DFT results

barium fluoride (Fm-3m), fluorite structure, uniaxial tension along [110], all other stress components relaxed by r2SCAN => distance between the Ba-F neighbours that the load stretches most (at 12.5% tensile strain) 2.856 Å, distance between the Ba-F neighbours that the load stretches most (at 15% tensile strain) 2.899 Å